{"compound": "Li2Cr2SnO6", "space_group": "Cmce", "method": "r2SCAN+U", "net magnetic moment μ [Bohr magnetons per atom]": 0.0}